| Formula | System | Functional | Remark | Result |
|---|---|---|---|---|
| amorphous phase of Si4O5N2 | reaction Si-O + HBr → Si-Br + H-O of one molecule with one Si-O bond, transition state of attack on Si bonded to 3 O and 1 N at one representative 1.66 Å bond, displacing O bonded to 2 Si at 93° to that bond | r2SCAN+rVV10 | a learned potential made the glass; the attacked bond doesn't fully break | imaginary frequency ωi of the unstable mode in an otherwise rigid glass 824 cm⁻¹; r(Si_attacked–O_leaving) 1.76 Å; distance of the molecule's bromine atom from the attacked silicon atom 2.93 Å; distance between the attacking molecule's bromine and the transferring hydrogen 1.80 Å; distance between the leaving O and the transferred H 1.22 Å |
| isolated AlN(0001) slab of 2 cation planes built from the P6_3mc wurtzite phase | 2×2 slab model with a 33 Å² cross section, F⁻/H⁺ added to the positive/negative side, 3 per side | HSE06 on r2SCAN+rVV10 geometries | this method missed its lab check; sensitive to the arrangement of H; the k-mesh can miss a band edge | E_vac − E_VBM(bulk) at the positive polar surface 8.14 eV |
| gallium zinc oxide (amorphous, 1 Ga per 5 Zn) | O atom (neighbours Zn at 1.98 Å (which has 4 O), Zn at 2.02 Å (4 O), Zn at 2.10 Å (3 O), Zn at 2.16 Å (4 O), Zn at 2.30 Å (4 O); 2.86 Å from the defect) at an O vacancy (charge 0; the missing O was bonded to 4 Zn; nearest metals Zn at 1.5 Å, Zn at 1.5 Å, Zn at 1.9 Å, Zn at 2.4 Å and Zn at 3.4 Å) | LAK on r2SCAN geometries | such values missed their lab check; a learned potential made the glass | nuclear quadrupole coupling constant C_Q of ¹⁷O -1.68 MHz; electric field gradient asymmetry parameter 0.68 |
| MoS2 monolayer | one impact of a neutral 5 eV F atom, incident along the normal, aimed at a point 0.1 Å from the highest Mo atom, on a line that passes 1.77 Å from S at the top and 1.80 Å from S at the top, slab at 0 K | r2SCAN molecular dynamics | one trajectory, not a mean | maximum depth d_max of F below the topmost host atom (negative above it) -0.28 Å; projectile–Mo distance of closest approach 1.91 Å; projectile–S distance of closest approach 1.41 Å; maximum S recoil energy in the slab 2.15 eV; maximum Mo recoil energy in the slab 0.36 eV |